formula & symmetry & system & functional & remark & result \\
\hline
V_O–2H complex near the interface of a-Al$_{2}$O$_{3}$ on a-InGaZn$_{4}$O$_{7}$ & - & 1.9 Å into the a-Al$_{2}$O$_{3}$ from interface 1 & HISS & one site in one model; a lower structure may be missing; the passivant doesn't stay bonded at the defect; its depth differs with its charge; not checked against measurements & passivation reaction energy (negative if exothermic) exchanging atoms with H2 molecules (Fermi level at mid-gap of amorphous InGaZn4O7) -2.24 eV \\
TS2 (Si(GeH$_{3}$)(OH)$_{2}$-GeH$_{3}$ + HF, Si–Ge cleavage, SiGe cluster model, aq.) & - & 3 further explicit waters, etchant at 1 mol/L, associative path; at this point: Si-Ge breaks & ωB97M-V/SMD//B3LYP-D4 & the vibrations don't confirm a saddle & Si-Ge Wiberg bond order (bond to the leaving group) 0.21; intrinsic atomic orbital charge on the central Si 1.53 e; intrinsic atomic orbital charge on the leaving Ge -0.36 e \\
bixbyite In2O3 & Ia-3 & Br on O's site, in its lowest form at each charge & DD-r²SCAN & the supercell may bias an open shell's anisotropy; not checked against measurements & lowest principal value of the elastic dipole (positive if it expands the crystal) (charge +2, Fermi level at the valence band top) 15.5 eV; middle principal value of the elastic dipole (positive if it expands the crystal) (charge +2, Fermi level at the valence band top) 18.2 eV; highest principal value of the elastic dipole (positive if it expands the crystal) (charge +2, Fermi level at the valence band top) 27.0 eV \\
short-circuited VN(110)/wurtzite AlN(0001)/VN(110) capacitor & - & 8 cation planes thick, rock-salt VN strained to fit the film, abrupt single-domain model, at the interface that the polarization points toward & r²SCAN+rVV10 & not checked against measurements; the electrode is strained by up to 7.3%; an electrode reconstructed & areal density of contacts from the film's Al to the electrode's N 7.2 per nm²; shortest length of contacts from the film's Al to the electrode's N 1.93 Å; mean length of contacts from the film's Al to the electrode's N 2.00 Å; areal density of contacts from the film's Al to the electrode's V 14.4 per nm²; shortest length of contacts from the film's Al to the electrode's V 2.60 Å; mean length of contacts from the film's Al to the electrode's V 2.80 Å \\
a-ZrO$_{2}$/a-Al$_{2}$O$_{3}$ stack & - & Zr atom (bonded to 5 O at 1.97 to 2.26 Å and 1 H at 1.97 Å; bonded to the added H; 0.9 Å into the amorphous ZrO2 from the interface) at interstitial H (charge -1; 0.1 Å into the amorphous Al2O3 from the interface) in a stack & HSE06 ΔSCF & atoms' shifts narrowly missed their lab check; one small model of the interface & core-level Zr 3d binding-energy shift (relative to the mean line inside the amorphous ZrO2 without the defect) -0.41 eV \\
gas-phase reaction Ru(C2H5)Cp(CO)2 → RuHCp(CO)2 + C2H4 & - & - & ωB97M(2)//PBE0-D3(BJ) & not checked against measurements & reaction enthalpy at 298 K 67.8 kJ/mol \\
the reaction Al(dmap)I2* → AlI2* + dmap* on Al/Ni-terminated NiAl(110) & - & dmap: 1-dimethylamino-2-propoxide & optB88-vdW//rev-vdW-DF2 & the same calculation in rev-vdW-DF2 missed its lab check; a bond is so stretched that an adsorbate may be little more than its pieces; the barrier may be far too high, as the path may not begin at the reactant's lowest pose; DFT didn't follow the whole path & activation barrier from the adsorbed reactant 0.95 eV \\
β-trisilicon tetranitride & - & germanium substitutional on silicon complexed with a missing nitrogen atom, charge -2, spin 1/2, on the N site with 3 Si at a mean 1.74 Å, about Cs symmetry, nucleus: N with 2 Si at 1.66 to 1.67 Å and 1 Ge at 2.15 Å, 2.15 Å from the atom with the most spin, mean of 2 alike & DFT-HSE06 & - & principal ¹⁴N hyperfine value (smallest in size) 34.4 MHz; principal ¹⁴N hyperfine value (middle in size) 34.4 MHz; principal ¹⁴N hyperfine value (largest in size) 46.2 MHz; core-polarization part of the isotropic ¹⁴N hyperfine coupling -3.24 MHz \\